{"compound": "YGe3N5", "space_group": "P-6m2, No. 187", "method": "r2SCAN", "net magnetic moment μ [Bohr magnetons per atom]": 0.00}